First-principles data

The (100) facet of monoclinic SrV3O8 (C2/m, No. 12) (12.9 Å thick film) was studied in PBEsol, where its magnetic moment per atom equals 0.08 μB/atom.
A neutral Sr-site vacancy (site 1 of 2) in trigonal Sr3TaTi2O9 (P-3m1, No. 164) (supercell size: 30 atoms, reference: pure elements) was studied in SOGGA (remark: doubtful: it includes the strain energy of another functional's geometry), where its E_form equals 3.89 eV.